Task: estimate the r²SCAN+rVV10 result for HgMg₂Te₂Se (Cmc2₁).
Answer: density 5.13 g/cm³, energy above competing phases 82 meV/atom and cohesive energy 2.81 eV/atom

Q: What does r2SCAN give for the Ca-La-Ni compound CaLaNi (Pnma)?
A: The density is 4.44 g/cm³ and the cohesive energy is 3.70 eV/atom.

Task: estimate the r2SCAN result for the Zr-Mn-Fe compound Zr₂MnFe₃ (P6₃/mmc).
Answer: density 7.35 g/cm³, energy above competing phases 23 meV/atom, cohesive energy 4.94 eV/atom and states at Fermi level 0.38 per eV per atom

Q: What does r²SCAN+U give for Co₃C₂O₁₀Se₂ (C2/m)?
A: The density is 4.12 g/cm³ and the energy above competing phases is 102 meV/atom.